Computed values

Formula  Space group  System  Theory  Remark  Result
a parallel bilayer of GaSe-type InS on SnSe2 in AbC AbbA stacking  -  sites lettered from the bottom, anions in capitals, strained to a common lattice  rev-vdW-DF2  not checked against measurements  valence band maximum relative to the vacuum above -6.201 eV; conduction band minimum relative to the vacuum above -5.472 eV
sphalerite-type cadmium telluride  -  Zn substitutional on Cd (Zn_Cd), charge 0, atom: Cd with 4 Te at 2.84 to 2.85 Å, 4.6 Å from the defect  PBEsol ΔSCF on r2SCAN geometries  such values missed their lab check, which had only other elements  core-level Cd 3d binding-energy shift (relative to the perfect crystal) 0.01 eV
hydroxylated α-cristobalite SiO2(101) (single silanols, 4.9 OH/nm²)  -  band of the symmetric Hf-O stretch of O bonded to C and Hf (mixed with the O-C stretch of CH3 bonded to O; one mode per cell) at the reacting site after the step O-Hf(OMe)3* + H2O → O-Hf(OH)(OMe)2* + MeOH (earlier: Hf(OMe)4 monomer binds at O-H and loses OMe as MeOH), 1.6 nm² cell  r2SCAN+rVV10  the product may have lower forms; less sure, as it couples to atoms that were held  share of the named motion in the band 74 %
rhombohedral LAO  No. 167  In substitutional on La (In_La)  r2SCAN  -  distance from the In atom to its nearest neighbour, O (charge 0) 2.27 Å; displacement of the In atom from the lattice site (charge 0) 0.20 Å; distance from the In atom to its nearest neighbour, O (charge -2) 2.68 Å; displacement of the In atom from the lattice site (charge -2) 0.01 Å
rutile stannic oxide  -  Ca substitutional on Sn (Ca_Sn), charge -1, spin 1/2, about Cs symmetry, nucleus: Ca with 6 O at 2.19 to 2.37 Å, part of the defect, 2.37 Å from the atom with the most spin  r2SCAN on HSE06 geometries  the isotropic part lacks core polarization  isotropic ⁴³Ca hyperfine coupling a 2.63 MHz; axial ⁴³Ca hyperfine coupling b (A∥ = a + 2b) -0.06 MHz
wurtzite AlN  P63mc  Ga on Al's site next to a vacancy of Al, net spin 3 μB at charge 0 and 2 μB at charge -1  HSE06  such values missed their lab check  emission width at 0 K (hole capture at charge -1) 0.50 eV
the aqueous equilibrium [Co(H2O)6]²⁺ + C5HF6O2⁻ ⇌ [Co(C5HF6O2)(H2O)4]⁺ + 2 H2O  -  ligand, in any protonation state: hexafluoroacetylacetonate  PBE0-D3(BJ)/SMD//B3LYP-D4 with 12 explicit outer waters  the same calculation in ωB97M-V/SMD missed its lab check; the method's mean absolute error on like measurements is 3.3 log units  log10 of the binding constant at 25 °C 7.6
van der Waals stack of 8 MoSe2 monolayers in AbA BcB CaC AbA BcB CaC AbA BcB registry  -  sites lettered from the bottom, anions in capitals  rev-vdW-DF2  not checked against measurements; sensitive to the choice of valence shells  interlayer binding energy (per interface) 22.61 meV/Å²
reaction Ti(CH3)2Cp2* → Ti(CH2)(CH3)Cp2* + H* on Si-terminated C54-TiSi2(111) precovered with 13.2 H per nm²  -  1.82 nm² cell  rev-vdW-DF2  this method missed its lab check on clean surfaces' barriers; the layer has a lower arrangement that the search missed; the barrier may be too high, as the path starts above the reactants' lowest state; the surface itself rearranges; counts from the reactant's rearranged layer; the top may be too high, as its layer is in a higher form than the reactant's; the search may have missed a lower arrangement of the layer; may include a further rebuilding of the surface; only an estimate, as no saddle converged  energy of the transition state relative to the gas-phase reactant 1.44 eV; energy of the transition state less that on the clean surface, both relative to the gas 1.63 eV
amorphous In-Zn mixed oxide with a molar In-to-Zn ratio of 1:1  -  O atom (neighbours Zn at 1.94 Å (which has 4 O), Zn at 2.08 Å (4 O), Zn at 2.09 Å (4 O), In at 2.18 Å (5 O); 2.6 Å from the defect) at interstitial H (charge -1; as H on metal; nearest metals Zn at 1.7 Å, Zn at 1.8 Å, Zn at 2.8 Å, Zn at 3.1 Å and In at 3.5 Å)  r2SCAN ΔSCF  not checked against measurements; a learned potential made the glass; usually not the lowest form at this charge; without the cell's charged background, about 0.2 eV higher per unit of positive charge  core-level O 1s binding-energy shift (relative to its element's mean in the defect-free film) -0.59 eV
Ca-alloyed SrTiO3 perovskite with 4 Ca on the Sr sublattice per 8 formula units  -  one quasi-random cell, (111) film at +2% biaxial strain, space group P1, pseudocubic axes a ≤ b ≤ c  PBEsol on r2SCAN+rVV10 geometries  not checked against measurements  mean Born effective charge of Ti along a 6.68 e; mean Born effective charge of Ti along b 6.41 e; mean Born effective charge of Ti along c 5.63 e; mean Born effective charge of O along a -3.07 e; mean Born effective charge of O along b -2.99 e; mean Born effective charge of O along c -2.73 e
interstitial H in amorphous In-Ge oxide (In:Ge = 5:1)  -  mean over samples  r2SCAN + transition-state theory  a learned potential made the glass; the activation energy is too high, to judge by measurements on In-Ga-Zn oxides  activation energy of the defect's diffusivity (charge +1, 100 to 400 °C) 1.09 eV
the product complex of the gas-phase protolysis MoH(O)2I + H2 → MoH2(O)2 + HI  -  singlet  PBE0-D3(BJ)//ωB97X-D3(BJ)  not checked against measurements  enthalpy at 298 K relative to the separated reactants 88.5 kJ/mol
gaseous GeMe3(O2CH)  -  name: (formato)trimethylgermane  binary-encounter-Bethe (BEB) theory on G0W0 levels//ωB97X-D3(BJ)  not checked against measurements  total electron-impact ionization cross section at 12 eV 0.331 Å²; total electron-impact ionization cross section at 15 eV 1.76 Å²; total electron-impact ionization cross section at 20 eV 5.74 Å²; total electron-impact ionization cross section at 30 eV 11.7 Å²; total electron-impact ionization cross section at 50 eV 16.7 Å²; total electron-impact ionization cross section at 70 eV 17.9 Å²
regular Si–O bond near the SiO2/Al0.25Ga0.75N interface on the polar faces  -  1.6 Å into the amorphous SiO2 from interface 1, the metal face, (0001), of Al0.25Ga0.75N against SiO2, total charge 0, reaction: Si-O + H2O → Si-OH + H-O  HSE06 + transition-state theory with a kT/h prefactor  one path at one site in one model; may include a change elsewhere in the stack; not checked against measurements  log10 of the zero-point-corrected reverse rate per second (at 125 °C) -26.1; log10 of the zero-point-corrected reverse rate per second (at 400 °C) -9.9
ML GaS atop polar ML CuBiP2S6  -  √3×√3 on 1×1 cells, rotated by 30°, the polar layer strained to fit, as the polar layer's dipole switches from away from GaS to toward it  HSE06-D3(BJ) on r2SCAN+rVV10 geometries  not checked against measurements; probably too large, from the D3 term  change in energy -2.42 meV/Å²
the gas-phase protolysis Nb(CH3O)5 + HI → Nb(CH3O)4I + CH3OH  -  -  ωB97X-D3(BJ)  -  reaction entropy at 298 K and 1 bar 9.3 J/(mol K); zero-point contribution to the reaction enthalpy 14.1 kJ/mol
a-In–Ga–Zn–O with cation ratio In:Ga:Zn = 3:1:1  -  In atom (bonded to 5 O; 3.59 Å from the defect) at an O vacancy holding one H (charge -1; as H on metal; the missing O was bonded to 2 In and 2 Zn; nearest metals Zn at 1.7 Å, In at 1.9 Å, Zn at 2.2 Å, In at 2.4 Å and Zn at 3.3 Å)  r2SCAN  not checked against measurements; a learned potential made the glass; it may ionize in a larger cell; metals trap two of the electrons, and in HSE06 such forms are almost never as stable as charge +1; without the cell's charged background, about 0.2 eV higher per unit of positive charge; with the core hole its sign may differ  initial-state In 1s binding-energy shift (relative to its element's mean in the defect-free film) 0.10 eV; initial-state In 1s binding-energy shift (relative to the same atom without the defect) -0.09 eV
the transition state of the gas-phase protolysis Ir(CH2CHCHCH2)Cp + HCl → Ir(CH2CHCHCH2)Cl + CpH  -  singlet path  ωB97X-D3(BJ)  -  magnitude of the imaginary frequency 282 cm-1; total Hirshfeld charge on the first reactant's atoms -0.02 e
bare amorphous Al2O3  -  reaction AlCl3(CO)* + CO(g) → AlCl3(CO)2* at a top Al atom (originally bonded to 3 O), 1.11 nm² cell  ωB97M-V//r2SCAN+rVV10  not checked against measurements; a state may be metastable; one patch of a glass that a learned potential made  reaction energy of the ligand's uptake 0.47 eV
bilayer of MoSiGeN4 (N-Si-N-Mo-N-Ge-N from the bottom) on MoSiGeN4 (N-Ge-N-Mo-N-Si-N from the bottom) in AbBcBbA BaAcAaB stacking  -  sites lettered from the bottom, anions in capitals  LDA  not checked against measurements  interlayer spacing between the facing atomic planes 2.797 Å; interlayer shear mode of rigid layers 26.0 cm-1; interlayer breathing mode of rigid layers 30.2 cm-1
gas-phase ligand exchange Ta((CH3)3CN)(N(CH3)2)3 + SiH2I2 → Ta((CH3)3CN)(N(CH3)2)2I + SiH2IN(CH3)2  -  -  transition-state theory with Eckart tunneling on ωB97M-V//ωB97X-D3(BJ)  not checked against measurements; a far lower saddle may exist; overstated, as the saddle lies below the reactants  log10 of the rate constant in cm³ molecule⁻¹ s⁻¹ (100 °C, high-pressure limit) -15.1; log10 of the rate constant in cm³ molecule⁻¹ s⁻¹ (200 °C, high-pressure limit) -15.6; log10 of the rate constant in cm³ molecule⁻¹ s⁻¹ (300 °C, high-pressure limit) -15.8; log10 of the rate constant in cm³ molecule⁻¹ s⁻¹ (400 °C, high-pressure limit) -16.0
one Br atom on a suspended h-BN monolayer with an SW defect  -  the relaxed defect's two sides differ, and one is called the upper, where it lands from above  r2SCAN+rVV10  bonds of the sheet break open; new bonds form within the sheet; the atom heals the defect  calculated gap between the filled and empty levels at Γ (in a periodic sheet of 72 atoms) 0.85 eV
bare (0001)-oriented Ru  -  band of the antisymmetric Pt-C stretch of CH3 bonded to Pt (2 modes per cell) at the reacting site after the step Pt(MeCp)Me3 → C9H15Pt* + H* (Pt(MeCp)Me3 dissociates at a C-H bond of the ring's methyl), 1.0 nm² cell  r2SCAN+rVV10  such values missed their lab check in r2SCAN+rVV10; the product may have lower forms  harmonic wavenumber of the band's lowest mode 564 cm-1; harmonic wavenumber of the band's highest mode 569 cm-1
rutile (titania)  -  Hg substitutional on Ti (Hg_Ti), net spin 1 μB at charge +1 and 0 μB at charge 0  HSE06  one charge is never the lowest (negative U); depends on the cell's size; such barriers missed their lab check, and real ones can be far lower  classical capture barrier from the configuration-coordinate curves (electron capture at charge +1) 0.74 eV; Marcus capture barrier (electron capture at charge +1) 0.75 eV
BP (F-43m) with Sn on 6.25% of the B sites (2.7×10²¹ cm⁻³)  -  periodic array of neutral dopants, at the undoped r2SCAN lattice, no spin-orbit coupling  LAK on r2SCAN geometries  not checked against measurements  number of free electrons per dopant 1
amorphous In-Ga oxide (In:Ga = 1:2)  -  Ga atom (with a share of the trapped electrons; neighbours O at 1.88, 1.99, 2.03 and 2.08 Å; nearest metal In at 2.74 Å; 1.72 Å from the defect) at an O vacancy (charge 0; the missing O was bonded to 1 In and 2 Ga; nearest metals In at 1.6 Å, Ga at 1.7 Å, Ga at 2.4 Å, Ga at 3.2 Å and Ga at 3.7 Å)  LAK on r2SCAN geometries  such values missed their lab check; a learned potential made the glass  quadrupole coupling C_Q of ⁷¹Ga -16.2 MHz; field-gradient asymmetry η 0.60
monoclinic hafnia  No. 14  O–W complex (O_i–W_Hf), charge +1, spin 1/2, about C1 symmetry, nucleus: O with 3 Hf at 2.05 to 2.11 Å, 4.35 Å from the atom with the most spin  r2SCAN on HSE06 geometries  this charge is never the stable one; the sign means little, as η is near 1  quadrupole coupling eQVzz/h of ¹⁷O 0.69 MHz
V_O near the a-ZrO2/a-Al2O3 interface  -  5.4 Å into the amorphous ZrO2 from interface 1, total charge 0, reaction: the O vacancy + H2 → 2 H on its cations  r2SCAN  one path at one site in one model; the start was held apart, and is no minimum; the H2 is bound to the site; a doubtful saddle; no saddle lies above both ends; more than one step, with one saddle converged; only H's modes are counted; not checked against measurements  zero-point correction to the forward barrier (with hydrogen) 0.000 eV; zero-point correction to the forward barrier (with deuterium) 0.000 eV; zero-point correction to the reverse barrier (with hydrogen) 0.034 eV; zero-point correction to the reverse barrier (with deuterium) 0.024 eV; zero-point correction to the reaction energy (with hydrogen) -0.034 eV; zero-point correction to the reaction energy (with deuterium) -0.024 eV
amorphous Ga-Zn mixed oxide with a molar Ga-to-Zn ratio of 1:5  -  Zn atom (bonded to 4 O; 3.51 Å from the defect) at an O vacancy (charge +2; the missing O was bonded to 4 Zn; nearest metals Zn at 2.1 Å, Zn at 2.6 Å, Zn at 2.7 Å, Zn at 2.8 Å and Zn at 3.4 Å)  r2SCAN  not checked against measurements; a learned potential made the glass; without the cell's charged background, about 0.2 eV higher per unit of positive charge; with the core hole its sign may differ  initial-state Zn 1s binding-energy shift (relative to its element's mean in the defect-free film) -0.18 eV; initial-state Zn 1s binding-energy shift (relative to the same atom without the defect) 0.18 eV
the reaction SiBrCl* → SiCl* + Br* on Mo/Si-terminated tetragonal MoSi2(110)  -  -  rev-vdW-DF2  this method missed its lab check  activation barrier from the adsorbed reactant 0.07 eV
reaction Rh(acac)(cod)* → Rh(cyclo[CCH2CH2CHCHCH2CH2CH])(acac)* + H* on Rh(211) precovered with 5.6 Al per nm²  -  1.78 nm² cell, acac: acetylacetonate, cod: 1,5-cyclooctadiene  harmonic transition-state theory on rev-vdW-DF2  this method missed its lab check on clean surfaces' barriers; it may split as it lands; may be too fast, as any rise to the separated fragments isn't counted  log10 of the forward rate constant in s⁻¹ (200 °C) 8.9; log10 of the forward rate constant in s⁻¹ (300 °C) 9.9; log10 of the forward rate constant in s⁻¹ (400 °C) 10.6